Formula	Space group	Functional	Formation energy per atom [eV per atom]
orthorhombic AlPH4Cl4	Pnma, no. 62	r²SCAN+rVV10	-1.0